## tungsten diselenide (WSe2), nanosheet, using the WS2 cell parameters
PBE0@PBE results
electron affinity: 3.0 eV

## ordered W0.5Mo0.5Se2, nanosheet
PBE+U results
electron affinity: 3.9 eV

## ordered WS1.5Se0.5, nanosheet
HSE06 results
remark: doubtful
electron affinity: 3.3 eV

## SnSb2Te4, nanosheet, ε_biax = +1% in plane
HSE06@PBE results
electron affinity: 4.2 eV

## copper(II) chloride (CuCl2), nanosheet, +1.5% in-plane uniaxial strain perpendicular to the shortest lattice vector
PBEsol+U results
remark: doubtful: it relaxed to a cell whose proportions differ from the given one's by over 8%
electron affinity: 6.0 eV

## Pt3SeS5, nanosheet, ε_biax = +2.25% in plane
PBEsol results
remark: doubtful
electron affinity: 4.8 eV

## W2MoS6, nanosheet
PBE results
electron affinity: 3.9 eV

## bismuth selenide (Bi2Se3), nanosheet
r2SCAN+D3(BJ) results
electron affinity: 4.9 eV

## ZrNCl, sheet, +0.75% uniaxial strain in its plane, at right angles to a shortest lattice vector
r²SCAN results
electron affinity: 4.8 eV

## germanium selenide (GeSe), nanosheet
PBE results
electron affinity: 3.4 eV

## GeBiSbTe4, sheet, +0.5% biaxial strain in its plane
PBE results
remark: doubtful
electron affinity: 5.0 eV

## indium monotelluride (InTe), nanosheet, using the InSe cell parameters
PBE results
electron affinity: 3.8 eV

## WSSe, nanosheet
PBEsol results
remark: doubtful
electron affinity: 4.0 eV

## SnPt3Se8, nanosheet
PBEsol results
electron affinity: 4.6 eV

## indium monoselenide (InSe), nanosheet, ε_biax = +0.75% in plane
PBE+D3(BJ)+SOC results
electron affinity: 4.6 eV

## BaBi2Te4, nanosheet
LDA results
electron affinity: 4.7 eV